Computed values

According to B3LYP-D4/C-PCM, the first transition state in the aqueous cleavage of the Si-H bond of SiH2(NH2)-H (a cluster model of hydrogen-rich nitride or polysilazane) by HF2⁻ (3 further explicit waters, etchant at 1 mol/L, associative path; at this point: Si-F forms) has a Si–H distance to the leaving group of 1.503 Å, a magnitude of the imaginary frequency ν‡ of 99 cm^-1, an incipient Si–F bond length of 2.232 Å and an angle of the bond being formed to the leaving-group bond of 176 degrees.

According to ωB97X-D3(BJ), the gas-phase protolysis SiH2I2 + (CH3)2NNH2 → SiHI2NHN(CH3)2 + H2 has a Si–H bond distance (reacting bond, first reactant) of 1.48 Å, a Mayer bond order in reactant 1 of the Si–H bond involved in the reaction of 0.94, a first reactant's Hirshfeld charge on silicon of 0.24 e, a r(H-N) for the reacting bond of reactant 2 of 1.01 Å and a Mayer bond order (MBO) of the reactive H–N bond in the second reactant of 0.99.

At the ωB97X-D3(BJ) level, the gas-phase protolysis SiH(CH3)3 + CH3C(O)OH → Si(CH3)3(OC(CH3)(O)) + H2 shows a Si–H bond distance (reacting bond, first reactant) of 1.49 Å, a Mayer bond order in reactant 1 of the Si–H bond involved in the reaction of 0.94, a first reactant's Hirshfeld charge on silicon of 0.36 e, a r(H-O) for the reacting bond of reactant 2 of 0.97 Å and a Mayer bond order (MBO) of the reactive H–O bond in the second reactant of 0.95.

According to B3LYP-D4/C-PCM, the second transition state in the aqueous oxidation of the Si-H bond of Si(OSiH3)(SiH3)2-H (a cluster model of silicon's native oxide) by H2O2 with HF (3 further explicit waters, etchant at 1 mol/L, its parts already together, multistep oxidation; at this point: H-O forms, Si-H breaks, O-O breaks and H transfer) has a Si–H distance to the leaving group of 1.611 Å and a magnitude of the imaginary frequency ν‡ of 693 cm^-1.

At the ωB97X-D3(BJ) level, the reactant complex of the gas-phase protolysis SiH(N(CH3)2)3 + HCl → SiCl(N(CH3)2)3 + H2 (total electron spin 0) shows a Si–H distance (bond broken in the reaction) of 1.49 Å, a Si-H Mayer bond order (bond broken by the reaction) of 0.98, a H–Cl distance (bond broken in the reaction) of 1.37 Å, a H-Cl Mayer bond order (bond broken by the reaction) of 0.82, a Si-Cl bond distance (bond that forms during the reaction) of 3.83 Å and a MBO(Si–Cl) for the bond formed during the reaction of 0.04.

According to B3LYP-D4/C-PCM, the second transition state in the aqueous oxidation of the Si-H bond of Si(OSiH3)2(SiH3)-H (a cluster model of silicon's native oxide) by H2SO5 (3 further explicit waters, etchant at 1 mol/L, its parts already together, multistep oxidation; at this point: H-O forms, Si-H breaks, O-O breaks and 3 H transfers) has a Si–H distance to the leaving group of 1.578 Å and a magnitude of the imaginary frequency ν‡ of 469 cm^-1.

At the B3LYP-D4/C-PCM level, the first transition state in the aqueous oxidation of the Si-H bond of Si(SiH3)(OH)2-H (a cluster model of silicon) by H2SO5 (3 further explicit waters, etchant at 1 mol/L, its parts already together, multistep oxidation; at this point: Si-O forms and H transfer) shows a Si–H distance to the leaving group of 1.477 Å, a magnitude of the imaginary frequency ν‡ of 346 cm^-1, an incipient Si–O bond length of 2.077 Å and an angle of the bond being formed to the leaving-group bond of 76 degrees.

At the B3LYP-D4/C-PCM level, the second transition state in the aqueous cleavage of the Si-H bond of Si(SiH3)(OH)2-H (a cluster model of silicon) by water (helped by H3PO4) (3 further explicit waters, etchant at 1 mol/L, associative path; at this point: Si-H breaks and H transfer) shows a Si–H distance to the leaving group of 1.677 Å and a magnitude of the imaginary frequency ν‡ of 740 cm^-1.

At the B3LYP-D4/C-PCM level, the first transition state in the aqueous oxidation of the Si-H bond of Si(SiH3)2(OH)-H (a cluster model of silicon) by H2SO5 (3 further explicit waters, etchant at 1 mol/L, its parts already together, multistep oxidation; at this point: Si-O forms and 2 H transfers) shows a Si–H distance to the leaving group of 1.479 Å, a magnitude of the imaginary frequency ν‡ of 36 cm^-1, an incipient Si–O bond length of 3.214 Å and an angle of the bond being formed to the leaving-group bond of 78 degrees.

According to B3LYP-D4/C-PCM, the second intermediate in the aqueous oxidation of the Si-H bond of Si(SiH3)2(OH)-H (a cluster model of silicon) by H2O2 with HCl (3 further explicit waters, etchant at 1 mol/L, its parts already together, multistep oxidation; at this point: adduct) has a Si–H distance to the leaving group of 1.477 Å.

According to ωB97X-D3(BJ), the gas-phase ligand exchange SiH3N(CH3)2 + SnCl4 → SiH2ClN(CH3)2 + SnHCl3 has a Si–H bond distance (reacting bond, first reactant) of 1.49 Å, a Mayer bond order in reactant 1 of the Si–H bond involved in the reaction of 0.95, a first reactant's Hirshfeld charge on silicon of 0.34 e, a r(Sn-Cl) for the reacting bond of reactant 2 of 2.28 Å, a Mayer bond order (MBO) of the reactive Sn–Cl bond in the second reactant of 1.04 and a q(Sn) (Hirshfeld, second reactant) of 0.56 e.

According to B3LYP-D4/C-PCM, the intermediate in the aqueous oxidation of the Si-H bond of Si(SiH3)3-H (a cluster model of silicon) by HO2⁻ (no further explicit waters, etchant at 1 mol/L, multistep oxidation; at this point: adduct) has a Si–H distance to the leaving group of 1.503 Å, a d(Si–O) of the new bond of 1.859 Å and an angle of the new bond relative to the bond to the leaving group of 91 degrees.

At the B3LYP-D4/C-PCM level, the second transition state in the aqueous cleavage of the Si-H bond of Si(SiH3)2(OH)-H (a cluster model of silicon) by HF with H3O⁺ (3 further explicit waters, etchant at 1 mol/L, its parts already together, associative path; at this point: Si-H breaks and 2 H transfers) shows a Si–H distance to the leaving group of 1.744 Å and a magnitude of the imaginary frequency ν‡ of 871 cm^-1.

According to B3LYP-D4/C-PCM, the transition state in the aqueous cleavage of the Si-H bond of SiH-H on an edge of a ten-atom cage cut from silicon and capped with H, as on a (100) face (a cluster model of silicon) by water (helped by H3PO4) (3 further explicit waters, etchant at 1 mol/L, direct path with no adduct; at this point: Si-O forms, Si-H breaks and 4 H transfers) has a Si–H distance to the leaving group of 1.767 Å, a magnitude of the imaginary frequency ν‡ of 565 cm^-1, an incipient Si–O bond length of 1.992 Å and an angle of the bond being formed to the leaving-group bond of 178 degrees.

According to ωB97X-D3(BJ), the reactant complex of the gas-phase protolysis SiH3N(CH3)2 + CH3C(O)OH → SiH2(N(CH3)2)(OC(CH3)(O)) + H2 (total electron spin 0) has a Si–H distance (bond broken in the reaction) of 1.48 Å, a Si-H Mayer bond order (bond broken by the reaction) of 0.96, a H–O distance (bond broken in the reaction) of 1.01 Å, a H-O Mayer bond order (bond broken by the reaction) of 0.89, a Si-O bond distance (bond that forms during the reaction) of 3.66 Å and a MBO(Si–O) for the bond formed during the reaction of 0.00.

At the ωB97X-D3(BJ) level, the transition state of the gas-phase reaction MoH2Cp2 + cyclo[CH2SiH2CH2SiH2] → MoH(CH2SiH2CH2SiH3)Cp2 (singlet path; second reactant: a molecular model of a carbosilane ring of two Si; surface modeled: a low-k organosilicate) shows a d(Si–H) of the forming bond of 1.51 Å and a BO_Mayer(Si–H) of the forming bond of 0.68.